rev-vdW-DF2 predicts that the mercury indium sulfide Hg₃In₂S₆ in P3m1, trigonal (uniaxial strain ε = +3% along [112̄0]) has a unit-cell parameter a of 4.113 Å, a c of 18.74 Å, a density of 6.071 g/cc, a ⟨d_NN⟩ of 2.546 Å, a shortest center-to-vertex distance in the S coordination polyhedron of 2.478 Å and a largest S–ligand distance in the first coordination shell of 2.773 Å.
PBEsol gives Ge₂HfN₄ in Pm, monoclinic (remark: doubtful) a unit-cell parameter a of 8.104 Å.